formula & space group & case & theory & remark & result \\
\hline
Ru & P63/mmc & C migration by the interstitial mechanism, at the highest saddle for diffusion in three dimensions, C next to 4 Ru & r2SCAN & - & Bader charge on C -0.68 e; volume of the C atom's Bader basin 7.2 Å3 \\
bare Si(100) slab with p(2×2) dimer buckling & - & C atom (in C6H15O3Si; bonded to 2 H, O and C; one of 2 alike) of reacted Si(OEt)4 (split into C6H15O3Si (on Si) and C2H5O (on Si)), surface concentration Γ = 0.85 nm⁻² & r2SCAN on r2SCAN+rVV10 geometries & other products may be lower; less sure, as electrons probably drifted into a level that the hole pulls down & net Bader charge of the core-ionized carbon atom, core-hole charge included -0.55 e; change in adsorbate Bader electron population from the ground state to the core-hole state (overestimates electron transfer) 0.19 \\
α-cristobalite SiO2(101) with 4.9 single silanols per nm² & - & C atom (in C3H11HfO3Si; bonded to 3 H and Si; one of 3 alike) of the adsorbed product of the step Hf-O-H* + SiMe3(NMe2) → Hf-O-SiMe3* + HNMe2 (earlier: HfCl4 binds at O-H and loses Cl as HCl, then H2O replaces the grafted group's Cl with OH, releasing HCl (three times)), coverage 0.61 per nm² & r2SCAN on r2SCAN+rVV10 geometries & the product may have lower forms & initial-state Bader charge of C (no core hole) -0.72 e; net Bader charge of the core-ionized carbon atom, core-hole charge included -1.39 e; change in adsorbate Bader electron population from the ground state to the core-hole state (overestimates electron transfer) 0.07; difference between the highest and lowest initial-state C 1s shifts of like atoms 0.29 eV \\
clean Mo(110) & - & C atom (bonded to H and 2 C, and to Mo of the surface; one of 4 alike) of intact adsorbed MgCp2, surface concentration Γ = 0.89 nm⁻² & r2SCAN on r2SCAN+rVV10 geometries & partly dissociated, with a bond stretched by over 18% & initial-state Bader charge of C (no core hole) -0.28 e; net Bader charge of the core-ionized carbon atom, core-hole charge included -1.24 e; change in adsorbate Bader electron population from the ground state to the core-hole state (overestimates electron transfer) 0.80; difference between the highest and lowest initial-state C 1s shifts of like atoms 0.33 eV \\
silicon carbide & P6$_3$mc, No. 186 & 4H & r2SCAN & - & Bader charge of C (on the site beside 4 Si) -2.76 e; Bader charge of Si (on the site beside 4 C) 2.75 e \\
hydroxylated (0001) surface of α-Al$_2$O$_3$ with a bridging OH density of 15.3 nm⁻² & - & C atom (bonded to 3 H and C; one of 2 alike) of intact adsorbed ZnEt2, surface concentration Γ = 0.73 nm⁻² & r2SCAN on r2SCAN+rVV10 geometries & - & initial-state Bader charge of C (no core hole) -0.01 e; net Bader charge of the core-ionized carbon atom, core-hole charge included -1.09 e; change in adsorbate Bader electron population from the ground state to the core-hole state (overestimates electron transfer) 0.08; difference between the highest and lowest initial-state C 1s shifts of like atoms 0.06 eV \\
hydroxylated ($\bar{1}$11) surface of monoclinic HfO$_2$ with 2.3 terminal and 2.3 bridging OH groups per nm² & - & C atom (bonded to 2 H, N and C; one of 2 alike) of intact adsorbed trimethyl(pyrrolidino)silane, surface concentration Γ = 0.76 nm⁻² & r2SCAN on r2SCAN+rVV10 geometries & - & initial-state Bader charge of C (no core hole) 0.24 e; net Bader charge of the core-ionized carbon atom, core-hole charge included -0.77 e; change in adsorbate Bader electron population from the ground state to the core-hole state (overestimates electron transfer) 0.11; difference between the highest and lowest initial-state C 1s shifts of like atoms 0.12 eV \\